Calculated properties

monoclinic Cd2Sn2As3P (C2) was studied in r²SCAN+rVV10, where its formation energy equals -0.2 eV/atom.